Simulation summary

MVS gives a (001)-oriented Ni₄Al surface in I4/m (7.1 Å thick film) a density of states within about 0.2 eV of the Fermi level of 1.585 states/eV per atom. hybrid DFT (HSE06) predicts that Hg substituting for Au in Hf4Pt3Au in Pm (1 in 4) (remark: doubtful: it includes the strain energy of another functional's geometry) has a substitution energy of 1.0 eV. TM gives Ba₂UMnO₆ in Fm3̄m a largest spin moment on one atom of 4.068 μB. hybrid DFT (HSE06) predicts that a neutral La vacancy in La2RuPt3As4 in P-4m2 (30-atom cell, from the pure elements) (remark: doubtful: it includes the strain energy of another functional's geometry) has a defect formation energy of 4.7 eV. r2SCAN+SOC predicts that Ti4InC2P in P-6m2 has a density of states within about 0.2 eV of the Fermi level of 0.476 states/eV per atom. r2SCAN+rVV10+SOC gives a Ga-on-Pt substitution in Sc₄Pt₂PdCu in R3̄m (1-in-8 replacement) (remark: doubtful: it includes the strain energy of another functional's geometry) a substitution energy of 1.2 eV. hybrid DFT (HSE06) predicts that Ir₂PdSi₂ in P4/mbm has a calculated band gap of 0.0 eV. PET-MAD-S 1.6 (machine-learned potential) gives Hf2Pt3Pd in P4mm a bulk modulus of 168 GPa. rSCAN gives a neutral Se vacancy in Pb7S5Se2 in R-3m (42-atom cell, from the pure elements) (remark: doubtful: it includes the strain energy of another functional's geometry) a defect formation energy of 2.6 eV. r2SCAN+rVV10 gives a neutral Se vacancy (site 1 of 4) in TaPt2S2Se4 in P3m1 (36-atom cell) a density of states within about 0.4 eV of the Fermi level of 0.327 states/eV per atom. r2SCAN+D3(BJ)+SOC gives the (010) surface of Sc2InN3 in Pmmn (9.1 Å film) an ionization potential of 4.0 eV. hybrid DFT (HSE06) predicts that a slab model of the (110) surface of Y₃Au₂Zn (thickness ~13 Å, Ag replacing the outermost Au atoms) has a density of states within about 0.2 eV of the Fermi level of 0.588 states/eV per atom.